Simulation summary

r2SCAN+rVV10 gives PtTe2 on PdSe2 an E_b of 16.26 meV/Å², an interlayer spacing of 3.359 Å and an interface dipole of -0.092 eV.

r2SCAN+rVV10 predicts that monolayer mercuric iodide stacked on monolayer In2Se3-oct has an E_b of 9.44 meV/Å², an interlayer spacing of 3.599 Å and an interface dipole of -0.057 eV.